| Formula | Symmetry | Method | Remark | AuSn₄–AgSn₄ mixing energy (Ccce endmembers as reference) [meV per atom] |
|---|---|---|---|---|
| AgAuSn8 | C222 | LDA (VWN) | doubtful: it includes the strain energy of another functional's geometry | -0.641 |